When an O atom (neighbours Ga at 1.86 Å (which has 4 O), In at 2.03 Å (4 O), Zn at 2.14 Å (4 O); 2.02 Å from the defect) at an O vacancy holding one H (charge +1; as H on metal; the missing O was bonded to 1 In, 2 Ga and 1 Zn; nearest metals Ga at 2.0 Å, Ga at 2.0 Å, Zn at 2.1 Å, In at 2.4 Å and Zn at 3.7 Å) in amorphous InGaZnO4 of low density (5.24 g/cm³) is calculated with LAK on r2SCAN geometries (remark: such values missed their lab check; a learned potential made the glass; the structure isn't a minimum in HSE06; the sign means little, as η is near 1), the ¹⁷O quadrupolar coupling constant C_Q is -4.91 MHz and the asymmetry ηQ of the quadrupole coupling tensor is 0.99.